Calculated properties

| Compound | Case | Method | Remark | Result |
|---|---|---|---|---|
| AB-type thermal ALD of Ir on Ir(111) (A = IrH(CO)4, B = 1,3-cyclohexadiene) | doses: 10 Pa for 2 s then 100 Pa for 10 s, with 5 s purges, chd: 1,3-cyclohexadiene | a mean-field microkinetic model on optB88-vdW//rev-vdW-DF2 (worse than guessing on published processes) | this model missed its lab check; the model has no sink for the precursor's carbon, so any that stays limits growth; unlimited, CVD-like growth from an endless supply of gas, with solid C favoured | net Ir atom uptake per ALD cycle at 100 °C 6.7 atoms/nm²; net Ir atom uptake per ALD cycle at 200 °C 850 atoms/nm²; net Ir atom uptake per ALD cycle at 300 °C 33000 atoms/nm²; net Ir atom uptake per ALD cycle at 400 °C 120000 atoms/nm² |
| thermal ALD of IrSi on Si-terminated IrSi(011) (axes b < a < c) from IrCp(CO)2, then SiH4, then H2 | doses: 10 Pa for 2 s then 100 Pa for 10 s then 100 Pa for 10 s, with 5 s purges | a mean-field microkinetic model on optB88-vdW//rev-vdW-DF2 (worse than guessing on published processes) | this model missed its lab check; growth from the precursor alone may be false; the precursor already loosens a ligand as it lands; the model has no sink for the precursor's carbon, so any that stays limits growth; self-limited growth, off the film's composition | net Ir atom uptake per ALD cycle at 300 °C 3.6 atoms/nm²; net Si atom uptake per ALD cycle at 300 °C 6.1 atoms/nm²; net Ir atom uptake per ALD cycle at 400 °C 12 atoms/nm²; net Si atom uptake per ALD cycle at 400 °C 20 atoms/nm² |